With LAK, we obtain for ordered Sn0.75Si0.25O2 (R-3) a hole eff. mass (directional harmonic avg.) of 2.201 m_e. With TASK, we obtain for CsRb2TeF (P4/mmm) a hole eff. mass (directional harmonic avg.) of 0.847 m_e. With r²SCAN, we obtain for Ba3InO4F (I4/mcm) (remark: doubtful) a hole eff. mass (directional harmonic avg.) of 2.437 m_e. With TM, we obtain for RbKNb2O6 (I4mm) (remark: doubtful) a hole eff. mass (directional harmonic avg.) of 1.500 m_e. With PBEsol, we obtain for La2Al2Se3S (Pm) (remark: doubtful) a hole eff. mass (directional harmonic avg.) of 0.695 m_e. With r²SCAN, we obtain for TiSiO4 (P63mc) (remark: doubtful) a hole eff. mass (directional harmonic avg.) of 1.804 m_e. Calculations on K3BAsP (Cc) with WC yield a hole eff. mass (directional harmonic avg.) of 1.078 m_e and a K3BP2–K3BAs2 mixing energy (C2/c endmembers as reference) of -0.228 meV per atom. Calculations on Sr2CN2BrI (Cm) with optB86b-vdW yield a hole eff. mass (directional harmonic avg.) of 1.137 m_e. Calculations on Ga2Si2O7 (C2/m) with TASK yield a hole eff. mass (directional harmonic avg.) of 1.785 m_e. Calculations on SrZrAsPO8 (Cm) with rMGGAC (remark: doubtful) yield a hole eff. mass (directional harmonic avg.) of 4.952 m_e. With GLLB-SC, we obtain for Zn2Ge2P2SbAs (P1) a hole eff. mass (directional harmonic avg.) of 0.128 m_e. With r2SCAN+D3(BJ), we obtain for KPtO6I (P312) (remark: doubtful) a hole eff. mass (directional harmonic avg.) of 8.493 m_e.